Compound  Symmetry  Case  Method  Remark  Result  measured
VNF  Cmmm  -  GGA-PBE  not the ground state; doubtful: it includes the strain energy of another functional's geometry  heat of formation -1.58 eV atom⁻¹  -
ScBiMn2O6  R3  -  PBE0  doubtful: the step to a band edge, which was taken from another method's bands, may not hold here  calculated band gap 1.23 eV  -
InGaNAs  P3m1  +0.5% biaxial strain in the (11-20) plane  GGA-PBEsol  -  volume 18.9 Å³ per atom  -
K4PtNi  R-3m  +1% uniaxial strain along [1-100]  GGA-PBEsol  -  cell parameter along the c axis 26.23 Å; crystallographic density Dx 3.149 g/cc; nearest-neighbor distance averaged over all atoms 3.231 Å; shortest Ni nearest-neighbour distance 3.292 Å; d_max from Ni to its first coordination shell 3.357 Å; avg. transverse strain εT -0.340 %  -
TiNbMoAl  F-43m  -  GGA-PBE  -  lowest optical phonon frequency at Γ (imaginary shown as negative) 166.2 cm^-1  -
PdRu  P4/mmm  -  GGA-PBE  -  heat of formation 0.26 eV atom⁻¹  -
rutile NbO2  -  -  GGA-PBE  -  D(E) averaged from about 0.2 eV below to about 0.2 eV above EF 0.521 states/eV per atom; modulus of rigidity (Hill average) 99.31 GPa; VRH Young's modulus 261.2 GPa; elastic stiffness c11 322.7 GPa; elastic stiffness c12 231.8 GPa; elastic stiffness c13 166.2 GPa  NbO2 (tetragonal, I41/a): shear modulus 97.19 GPa (296 K, Hill average from single-crystal constants, ultrasonic pulse)
NaLaSn2O6  C2/m  -  MACE-MPA-0 (machine-learned potential)  -  heat of formation -2.17 eV atom⁻¹  -